HSE gives an adatom of H on the Se face on free-standing monolayer WSSe (Janus 2H) (remark: the same atoms are lower as another defect; such sites, shapes and spins missed their lab check) a h_H above the outer atomic plane (q = 0) of 1.14 Å, a Bader charge of the H atom in charge state 0 of -0.08 e, a total magnetic moment (spin only) in charge state -1 of 0.0 μ_B, a nearest-neighbour H–Se distance in charge state -1 of 1.65 Å, a h_H above the outer atomic plane (q = -1) of 1.19 Å and a Bader charge of the H atom in charge state -1 of -0.21 e.